DFT results

Task: estimate the r²SCAN+D3(BJ) result for C16H11ClO in P1, No. 1 (+2.25% uniaxial strain along [010]) (remark: doubtful).
Answer: CBM effective mass 6.03 mₑ

Task: estimate the GGA-PBEsol result for β-tridymite silica in P6_3/mmc, No. 194 (+1.2% shear strain between [1-100] and [0001]).
Answer: CBM effective mass 0.58 mₑ
Experimentally, SiO2 (amorphous) has an electron mass of 0.5 m_e (film, tunnelling effective mass, thermally grown thin oxide, Fowler-Nordheim tunnelling).

Q: What does GGA-PBEsol give for GeBr2 (germanium dibromide) in P6_3mc, No. 186?
A: The CBM effective mass is 0.35 mₑ.

Q: What does r²SCAN give for GeSe2 in I-42d (+2.4% biaxial strain in the (001) plane, other dimensions held)?
A: The CBM effective mass is 0.76 mₑ.

Q: What does LMBJ give for KTaO3 (potassium tantalate) in Pm-3m, No. 221 (+2% biaxial strain in the (110) plane)?
A: The CBM effective mass is 0.57 mₑ.
In the lab, KTaO3 (Pm-3m) shows an electron mass of 0.5 m_e (density-of-states, degenerate n-type, Schottky barrier tunnelling).

Task: estimate the DFT-LDA result for C6H3F3 in C2/c, No. 15 (at 1 GPa).
Answer: CBM effective mass 3.22 mₑ

Task: estimate the GGA-PBEsol result for Al3As2InP2 in P3m1, No. 156.
Answer: CBM effective mass 0.36 mₑ

Q: What does GGA-PBEsol give for GaInS3 in P6_1, No. 169 (at 4.5 GPa)?
A: The CBM effective mass is 0.20 mₑ.

Q: What does OFR2 give for NaTaF6 (sodium hexafluorotantalate) in R-3m, No. 166?
A: The CBM effective mass is 1.42 mₑ.

Task: estimate the MS-B86bl result for Ba3N2OZn in P4/mmm, No. 123.
Answer: CBM effective mass 0.56 mₑ

Q: What does GGA-PBEsol give for AsCoO4 in P2/m, No. 10?
A: The CBM effective mass is 1.04 mₑ.

Task: estimate the r²SCAN+D3(BJ) result for C14H12F4At2N2 in P2_1/c, No. 14 (remark: doubtful: two programs disagree under rVV10).
Answer: CBM effective mass 2.91 mₑ